DFT results

DFT-r2SCAN predicts that monoclinic Ga2HgS2Se2 (C2) ([100], [010] shear strain component = +3%) has a mean distance to the nearest neighbour of 2.367 Å, a shortest distance from Se to its first shell of neighbours of 2.403 Å and a longest distance from Se to its first shell of neighbours of 2.663 Å.

DFT (LDA) gives rhombohedral AlGaSe3 (R32) a formation energy of -0.6 eV per atom.

DFT-r2SCAN gives monoclinic O4SrY (Cm) (remark: doubtful: a missing or small moment may come from starting with too little spin, or none) a calculated band gap of 0.0 eV.

DFT-PBEsol gives tetragonal BCaNi3 (P4mm) (at the lattice parameters of CaPt3B) (remark: doubtful: a control may not isolate what it is meant to, or may not be quite as described) a lowest optical phonon at the zone centre (negative if imaginary) of 110.2 cm⁻¹.

N12-SX gives HfFeNiSi2 (I-4m2) a calculated band gap of 0.0 eV.

DFT-HSE06 predicts that delta-Pd2Al3 (P-3m1) (at 1.5 GPa) has a calculated band gap of 0.0 eV.

DFT-r2SCAN gives Mg2VO4 (C2/m) a lowest optical phonon at the zone centre (negative if imaginary) of 41.42 cm⁻¹.

DFT (LDA) predicts that cubic CoInNiSc (F-43m) (remark: doubtful) has a formation energy of -0.4 eV per atom.